First-principles data

Compound, Space group, Method, Remark, Formation energy [eV per atom]
Ga4Al2P5As, Cm, SevenNet-0 (machine-learned potential), -, -0.48
Ca3SiO, Imma, SevenNet-0 (machine-learned potential), -, -1.49
HfTaNbC3, Imm2, RPBE, doubtful: it includes the strain energy of another functional's geometry, -0.75
BeNi3Al2, Cmmm, MACE-MPA-0 (machine-learned potential), -, -0.56